First-principles data

Task: estimate the r2SCAN+U result for WMoO4 (Pmc2_1, orthorhombic).
Answer: magnetic moment 0.67 Bohr magnetons per atom

Task: estimate the DFT (r2SCAN) result for MgW2MoN6 (Cmcm, orthorhombic) (remark: the magnetic order is undecided).
Answer: magnetic moment 0.13 Bohr magnetons per atom